DFT results

formula & space group & system & method & remark & net spin moment [μ_B/atom] & expt. \\
\hline
ScTiCu & Cmmm, #65 & - & optB88-vdW & doubtful & 0.00 & - \\
sodium nickel trifluoride & Pm$\bar{3}$m, #221 & - & r²SCAN & - & 0.00 & NaNiF3 (phase not stated): saturation moment per atom = 0.0118 μB (in a saturating field, 77 K, weak ferromagnetic moment of canted antiferromagnet) \\
Fe$_2$Pt$_7$ & P$\bar{3}$1m, #162 & +1.5% uniaxial strain along [0001], other dimensions held & WC & - & 0.95 & - \\
Mo$_3$MnSe$_8$ & R$\bar{3}$m, #166 & on the lattice of Cr3MnSe8 & rev-vdW-DF2 & - & 0.19 & - \\
RhNi$_7$ & Fm$\bar{3}$m, #225 & - & LDA & - & 0.57 & - \\
CrRhPtPd & P4mm, #99 & +1.5% biaxial strain in the (100) plane & HSE06 & - & 0.00 & - \\
Co$_4$Pd$_3$Ni$_3$ & P3m1, #156 & -1% uniaxial strain along [11-20] & PBEsol & - & 0.98 & - \\
Co5Pd & P4/mmm & -1.5% biaxial strain in the (110) plane & PBEsol & - & 1.42 & - \\
TaCo & Pm$\bar{3}$m, #221 & -3% biaxial strain in the (001) plane & SOGGA & not the ground state & 0.46 & - \\
Fe3Pt2Pd & P4/mmm & spins 120° spiral & WC & - & 0.00 & - \\
caesium hexafluoromanganate(IV) & P$\bar{3}$m1, #164 & +2% biaxial strain in the (0001) plane, other dimensions held & r²SCAN & - & 0.33 & - \\
Pt$_3$Ni$_4$Cu & I4/mmm, #139 & at 15 GPa & HSE06 & doubtful & 0.52 & - \\
Co$_2$FeGa & Fm$\bar{3}$m, #225 & - & r²SCAN & - & 1.29 & saturation moment per atom = 1.29 μB (at 4.2 or 5 K) \\
Sc$_2$MnZrO$_6$ & R3, #146 & on the lattice of Sc2MnTiO6 & BEEF-vdW & - & 0.50 & - \\
MnGa$_2$BiO$_8$ & Cmmm, #65 & - & optB86b-vdW+U & - & 0.17 & - \\
elemental iron & Fm$\bar{3}$m, #225 & +0.5% uniaxial strain along [111] & LDA & doubtful & 0.27 & unstrained Fe (bcc, Im-3m): saturation moment per atom = 2.2 μB (0 K) \\
MoVPt$_2$S$_8$ & P2, #3 & on the lattice of MoVPt2Se8 & r2SCAN+rVV10 & - & 0.08 & - \\
oxygen & P4$_2$/mnm, #136 & at 8 GPa & sX-LDA & - & 1.00 & - \\
Ca$_2$MnI$_6$ & P$\bar{3}$1m, #162 & - & HSE06 & - & 0.56 & - \\
Hf$_5$Mn$_4$Co & P4/mmm, #123 & on the lattice of Hf5Ru4Co & HSE06 & - & 0.79 & - \\
CoPt$_2$Pd$_2$ & I4/mmm, #139 & - & optPBE-vdW & - & 0.61 & - \\
CrCoPd$_6$ & P4/mmm, #123 & - & LDA & not the ground state & 0.73 & - \\
La2MnO4 & I4/mmm & - & HSE06 & - & 0.66 & - \\
α-Sr2VO4 & I4/mmm & -0.5% biaxial strain in the (100) plane & HSE06 & - & 0.14 & - \\
Eu$_3$SnZnTe$_5$ & R3m, #160 & +3% biaxial strain in the (0001) plane & HSE06 & - & 2.10 & - \\
Ni$_3$AuCu$_2$ & P6/mmm, #191 & - & r²SCAN & doubtful & 0.23 & - \\
MnCo3Pt2Ni2 & P-4m2 & - & HSE06 & - & 1.52 & - \\
HfCuF$_6$ & P$\bar{3}$, #147 & - & PBEsol & doubtful & 0.13 & - \\
BaOsFeO$_6$ & P312, #149 & - & r²SCAN & - & 0.22 & - \\
PtCo$_4$Ni$_3$ & Pmm2, #25 & +2% biaxial strain in the (010) plane & HISS & doubtful: the cells may be in different spin or electronic states, so their differences needn't come from the stated change & 1.39 & - \\
TiCrAl$_6$ & P4/mmm, #123 & - & PBEsol & - & 0.19 & - \\
PbMnWO$_6$ & P312, #149 & spins up-down-up-down & AM05 & - & 0.00 & - \\